Simulation summary

With r2SCAN+rVV10, we obtain for C on N's site beside a vacancy of N in free-standing monolayer h-BN (remark: not checked against measurements) a complex binding energy (neutral pair from neutral constituents, positive = bound) of 2.21 eV.
Calculations on a neighbouring Fe_W + O_Se defect pair in a free-standing 2H-WSe2 monolayer with r2SCAN+rVV10 (remark: not checked against measurements) yield a complex binding energy (neutral pair from neutral constituents, positive = bound) of 0.16 eV.